{"compound": "rhombohedral ZrLaN₂", "space_group": "R3̄m", "system": "lattice fixed to that of YZrN₂", "method": "DFT (r2SCAN)", "mean nearest-neighbor separation [Å]": 2.300, "mean distance d_avg of the 6 nearest atoms from the La site [Å]": 2.504}
{"compound": "SiC", "space_group": "Imm2", "system": "+1.5% biaxial strain in the (001) plane", "method": "DFT-PBEsol", "min. optical phonon freq. at Γ (imag. as negative) [cm^-1]": 306.1}
{"compound": "orthorhombic HgCu₂GeSe₂Te₂", "space_group": "Fmm2", "system": "ε_biax = +0.8% in the (010) plane", "method": "r2SCAN+SOC", "DOS within ~0.2 eV of E_F [states/eV per atom]": 0.065}
{"compound": "tetragonal Al₂AgLiS₄", "space_group": "I4̄", "method": "PET-MAD-S 1.6 (machine-learned potential)", "average volume per atom [Å^3/atom]": 20.6}
{"compound": "orthorhombic In₃Nb₂HfTi₆", "space_group": "Cmmm", "system": "ε_biax = +2.4% in the (001) plane", "method": "rev-vdW-DF2", "theoretical band gap [eV]": 0.00}
{"compound": "tetragonal AgRh₂MgB", "space_group": "P4/mmm", "method": "DFT (r2SCAN)", "(ρλ)_c [10⁻¹⁶ Ω m²]": 38.27}
{"compound": "monoclinic SnAu₂Ba₂", "space_group": "C2/m", "method": "r2SCAN+D3(BJ)", "DOS within ~0.4 eV of E_F [states/eV per atom]": 0.361}
{"compound": "hexagonal Pd₆GeSi₂", "space_group": "P6̄", "method": "BEEF-vdW", "DOS within ~0.2 eV of E_F [states/eV per atom]": 0.228}
{"compound": "orthorhombic CaHN", "space_group": "Pnma", "method": "DFT (r2SCAN)", "average volume per atom [Å^3/atom]": 11.3}
{"compound": "orthorhombic ScYN₂", "space_group": "Pmmn", "method": "DFT (r2SCAN)", "remark": "without LO-TO splitting", "highest phonon wavenumber at q = 0 (without LO–TO splitting) [cm^-1]": 590}
{"compound": "trigonal MnTiTe₄", "space_group": "P3̄m1", "method": "DFT (LDA)", "average volume per atom [Å^3/atom]": 23.7}
{"compound": "Bi2OSe2", "space_group": "C2/m", "system": "on the lattice of Bi2OS2", "method": "r2SCAN+D3(BJ)", "min. optical phonon freq. at Γ (imag. as negative) [cm^-1]": 40.12}
{"compound": "tetragonal ordered AlP₀.₂₅As₀.₅Sb₀.₂₅", "space_group": "P4̄2m", "method": "vdW-DF3-opt2", "theoretical band gap [eV]": 0.65}
{"compound": "CdZn2STe2", "space_group": "I-4m2", "system": "+3% uniaxial strain along [001], other dimensions held", "method": "TASK", "theoretical band gap [eV]": 1.93}
{"compound": "wolframite-type NbScO₄", "space_group": "P2/c", "system": "ε_biax = +2% in the (001) plane", "method": "r2SCAN-L", "average volume per atom [Å^3/atom]": 12.0}
{"compound": "Ba3Se2Te", "space_group": "P-3m1", "method": "DFT (LDA)", "incompressibility [GPa]": 41}